DFT results

monoclinic ZrO2 in P21/c, Nb on Zr's site next to Sc on Zr's site, charge +1, spin 1/2, about C1 symmetry, nucleus: Sc with 7 O at 2.12 to 2.31 Å, part of the defect, 2.2 Å from the atom with the most spin by HSE06 (remark: not checked against measurements; a lower, rearranged state exists) -> scandium-45 quadrupole coupling constant (QCC) 14.4 MHz, quadrupole asymmetry parameter 0.20
AlN, aluminum-site vacancy paired with scandium on the aluminum site, charge -1, spin 1, about Cs symmetry, nucleus: Sc with 5 N at 1.96 to 2.73 Å, part of the defect, 4.32 Å from the atom with the most spin by PBEsol on HSE06 geometries (remark: not checked against measurements) -> scandium-45 quadrupole coupling constant (QCC) -28.8 MHz
monoclinic HfO2 in P21/c, Lu on Hf's site next to Sc on Hf's site, charge -1, spin 1/2, about C1 symmetry, nucleus: Sc with 7 O at 2.06 to 2.25 Å, part of the defect, 2.1 Å from the atom with the most spin by HSE06 (remark: not checked against measurements; this charge is never the stable one; the sign means little, as η is near 1) -> scandium-45 quadrupole coupling constant (QCC) -5.30 MHz, quadrupole asymmetry parameter 0.98
HfZrO4 in Pc, Sc on Hf's site next to Sc on Hf's site, polar orthorhombic phase, Hf and Zr in alternate (001) planes, charge -1, spin 1/2, about C1 symmetry, nucleus: Sc with 7 O at 2.06 to 2.30 Å, part of the defect, 2.25 Å from the atom with the most spin by r2SCAN on HSE06 geometries (remark: not checked against measurements; this charge is never the stable one) -> scandium-45 quadrupole coupling constant (QCC) 14.2 MHz
4H-SiC, scandium on the silicon site paired with fluorine on the carbon site, 4H polytype, charge -1, spin 1/2, on the hexagonal site of Si and the quasi-cubic site of C, about Cs symmetry, nucleus: Sc with 1 F at 2.02 Å and 3 C at 2.13 to 2.17 Å, part of the defect and with the most spin by r2SCAN on HSE06 geometries (remark: not checked against measurements) -> scandium-45 quadrupole coupling constant (QCC) 10.9 MHz